Simulation summary

Formula  System  Theory  Remark  Result
the reaction CH3CH(CH3)NC(CH3)NC(CH2)CH3* → CH3CH(CH3)NC(CH3)NC(CH)CH3* + H* on Co/Si-terminated CoSi(100)  -  harmonic transition-state theory on optB88-vdW//rev-vdW-DF2  the same calculation in rev-vdW-DF2 missed its lab check on barriers  log10(k_f/s⁻¹) at 200 °C 1.2; log10(k_f/s⁻¹) at 300 °C 3.4; log10(k_f/s⁻¹) at 400 °C 4.9; base-10 logarithm of the per-site reverse rate constant in s⁻¹ at 300 °C and unit coverages 13.0
SiBrI_ad → SiBr_ad + I_ad on TiSi2(021) (C49 phase, Si termination, axes b > c > a)  -  harmonic transition-state theory on r²SCAN+rVV10//rev-vdW-DF2  the same calculation in rev-vdW-DF2 missed its lab check on barriers; the saddle has no imaginary mode on a rigid slab  log10(k_f/s⁻¹) at 200 °C 12.0; log10(k_f/s⁻¹) at 300 °C 12.1; log10(k_f/s⁻¹) at 400 °C 12.1; base-10 logarithm of the per-site reverse rate constant in s⁻¹ at 300 °C and unit coverages 3.0
reaction Al(C2H5)(Cp)* → Al(Cp)* + C2H5* on Al-terminated Al3Ti(110)  -  harmonic transition-state theory on RPBE//rev-vdW-DF2  the saddle has no imaginary mode on a rigid slab  log10(k_f/s⁻¹) at 200 °C 11.5; log10(k_f/s⁻¹) at 300 °C 11.6; log10(k_f/s⁻¹) at 400 °C 11.7; base-10 logarithm of the per-site reverse rate constant in s⁻¹ at 300 °C and unit coverages 8.3
cleavage of chlorine from surface-bound AlH(CH3)2Cl, with AlH(CH3)2 and Cl both staying adsorbed, on θ-CuAl2(001) terminated by aluminum  -  harmonic transition-state theory on RPBE//rev-vdW-DF2  an adsorbate has partly split  log10(k_f/s⁻¹) at 200 °C 10.5; log10(k_f/s⁻¹) at 300 °C 10.8; log10(k_f/s⁻¹) at 400 °C 11.1
elementary step CH2N* + * → HCN* + H* on tetragonal MoSi2(112) with Si termination  -  harmonic transition-state theory on RPBE//rev-vdW-DF2  the barrier may be too low, as DFT didn't follow the whole path  log10(k_f/s⁻¹) at 200 °C -0.1; log10(k_f/s⁻¹) at 300 °C 2.3; log10(k_f/s⁻¹) at 400 °C 3.9
surface reaction SiH3Cl* → SiH2Cl* + H* on the Si-terminated IrSi(011) surface (axes b < a < c)  -  harmonic transition-state theory on r²SCAN+rVV10//rev-vdW-DF2  the same calculation in rev-vdW-DF2 missed its lab check on barriers  log10(k_f/s⁻¹) at 200 °C 12.1; log10(k_f/s⁻¹) at 300 °C 12.0; log10(k_f/s⁻¹) at 400 °C 11.9; base-10 logarithm of the per-site reverse rate constant in s⁻¹ at 300 °C and unit coverages -3.8; log10 of the reactive sticking coefficient at 300 °C -0.1
reaction Al(C2H5)3* → Al(C2H5)2* + C2H5* on Al/Ni-terminated NiAl(110) precovered with 4.3 CO per nm²  in-plane cell area 0.94 nm²  harmonic transition-state theory on rev-vdW-DF2  this method missed its lab check on clean surfaces' barriers; it may split as it lands; may be too fast, as any rise to the separated fragments isn't counted  log10(k_f/s⁻¹) at 200 °C 12.1; log10(k_f/s⁻¹) at 300 °C 12.3; log10(k_f/s⁻¹) at 400 °C 12.5
the reaction Mo((CH3)3CN)2(N(CH3)2)2* → Mo((CH3)3CN)(N(CH3)2)2* + (CH3)3CN* on Mo/N-terminated β-Mo2N(001)  -  harmonic transition-state theory on optB88-vdW//rev-vdW-DF2  the same calculation in rev-vdW-DF2 missed its lab check on barriers; the program warned about an electronic state  log10(k_f/s⁻¹) at 200 °C 0.6; log10(k_f/s⁻¹) at 300 °C 2.8; log10(k_f/s⁻¹) at 400 °C 4.4; base-10 logarithm of the per-site reverse rate constant in s⁻¹ at 300 °C and unit coverages 0.9; log10 of the reactive sticking coefficient at 300 °C 0.0
splitting of chemisorbed NbCl3 into adsorbed NbCl2 and a chlorine adatom on Si-terminated NbSi2(10-12)  -  harmonic transition-state theory on RPBE//rev-vdW-DF2  the surface itself rearranges  log10(k_f/s⁻¹) at 200 °C 8.6; log10(k_f/s⁻¹) at 300 °C 9.3; log10(k_f/s⁻¹) at 400 °C 9.9; base-10 logarithm of the per-site reverse rate constant in s⁻¹ at 300 °C and unit coverages 12.2
surface step NH3* + O* → NH2* + OH* on the (110) face of molybdenum  -  harmonic transition-state theory on r²SCAN+rVV10//rev-vdW-DF2  the same calculation in rev-vdW-DF2 missed its lab check on barriers; the barrier may be too low, as DFT didn't follow the whole path; a lower minimum lies just before the saddle  log10 of the forward rate coefficient in s⁻¹ per surface site at 200 °C, for unit coverages of the reactants 3.0; log10 of the forward rate coefficient in s⁻¹ per surface site at 300 °C, for unit coverages of the reactants 4.6; log10 of the forward rate coefficient in s⁻¹ per surface site at 400 °C, for unit coverages of the reactants 5.7
the reaction cyclo[C(CHCH3)CHCH(O)CHCH]* + O* → cyclo[C(CCH3)CHCH(O)CHCH]* + OH* on Ru(10-11)  -  harmonic transition-state theory on RPBE//rev-vdW-DF2  a lower path, on which other bonds change too, may exist  log10 of the forward rate coefficient in s⁻¹ per surface site at 200 °C, for unit coverages of the reactants -1.5; log10 of the forward rate coefficient in s⁻¹ per surface site at 300 °C, for unit coverages of the reactants 1.1; log10 of the forward rate coefficient in s⁻¹ per surface site at 400 °C, for unit coverages of the reactants 2.9; base-10 logarithm of the per-site reverse rate constant in s⁻¹ at 300 °C and unit coverages 3.9
the reaction IrHCl2* → IrCl2* + H* on Ir(111)  -  harmonic transition-state theory on r²SCAN+rVV10//rev-vdW-DF2  the same calculation in rev-vdW-DF2 missed its lab check on barriers  log10(k_f/s⁻¹) at 200 °C 9.2; log10(k_f/s⁻¹) at 300 °C 9.9; log10(k_f/s⁻¹) at 400 °C 10.4